Computed values

- amorphous InGaZnO₄ quenched at 270 K/ps, O atom (bonded to 1 In, 1 Ga and 2 Zn; 3.06 Å from the defect) at an O vacancy holding one H (charge +1; as H on metal; the missing O was bonded to 1 In and 2 Zn; nearest metals Zn at 1.8 Å, In at 2.2 Å, Zn at 2.3 Å, In at 2.8 Å and Ga at 3.1 Å): r2SCAN (remark: such values missed their lab check; a learned potential made the glass; includes a lasting rearrangement of the glass) ¹⁷O quadrupole coupling C_Q (eQV_zz/h) 2.12 MHz, η (EFG) 0.69